Calculated properties

1. BeICl [I212121]: r2SCAN+rVV10 magnetic moment 0.00 μB/atom
2. Cs2ZnSnSe4 [I-42m]: r2SCAN magnetic moment 0.00 μB/atom
3. Pb2SiN4 [Fd-3m]: r2SCAN magnetic moment 0.00 μB/atom
4. Lu2BC2 [I4/mmm]: PBE magnetic moment 0.00 μB/atom
5. MgIn2Te3 [P3m1]: r2SCAN+rVV10 magnetic moment 0.00 μB/atom
6. Ti3N [P6322]: r2SCAN magnetic moment 0.00 μB/atom
7. BaBeCl4 [I41/a]: r2SCAN+rVV10 magnetic moment 0.00 μB/atom
8. LaIrAsO [P4/nmm]: r2SCAN magnetic moment 0.00 μB/atom